Computed values

HSE06 hybrid DFT gives V_O–N complex near the a-Al₂O₃/a-InGa₃Zn₂O₈ interface (1.1 Å into the amorphous InGa3Zn2O8 from interface 1) (remark: one site in one model; the glass itself may hold the carrier; includes a wider rearrangement of the stack; this method missed its lab check) a (+2/-1) charge transition level above the VBM of amorphous InGa₃Zn₂O₈ of 2.15 eV. HISS gives interstitial H atom in the vicinity of the a-HfO₂/a-InGa₃Zn₂O₈ interface (4.9 Å into the amorphous InGa3Zn2O8 from interface 1, bonded to 1 O at charge +1, bonded to 1 Ga + 1 Zn at charge -1) (remark: one site in one model; one charge is only metastable; a charge may be bound only by the small cell; its depth differs with its charge; the same calculation in HSE06 missed its lab check) a (+1/0) charge transition level above the VBM of amorphous InGa₃Zn₂O₈ of 6.68 eV.